Ba2GaO3Cl (space group #129) | DFT-LDA (remark: doubtful: it includes the strain energy of another functional's geometry) | ΔE_f -2.76 eV per atom
ordered Sc0.6Al0.4N (space group #71) | PET-OMAD-S (machine-learned potential) | ΔE_f -1.74 eV per atom
Ti3Rh (space group #223) | HSE | ΔE_f -0.45 eV per atom
Pb2IrRhN2 (space group #47) | PET-OMat-S (machine-learned potential) | ΔE_f 0.39 eV per atom
ScSi2 (space group #191) | HSE (remark: doubtful: it includes the strain energy of another functional's geometry) | ΔE_f -0.34 eV per atom
K2SnSTe2 (space group #156) | GGA-PBEsol | ΔE_f -0.59 eV per atom
BaZnOS (space group #156) | r2SCAN+rVV10 | ΔE_f -2.03 eV per atom
Bi3SbO2Te4 (space group #8) | r²SCAN | ΔE_f -0.49 eV per atom
BaSnWO6 (space group #149) | HSE | ΔE_f -2.25 eV per atom
Ti2SnSe6 (space group #164) | HSE06+D3(BJ) | ΔE_f -0.97 eV per atom
ScSbSe3 (space group P21/m) | PET-OMat-S (machine-learned potential) | ΔE_f -0.96 eV per atom
CdGa4P4Te (space group #160) | r2SCAN+D3(BJ)-ATM | ΔE_f -0.42 eV per atom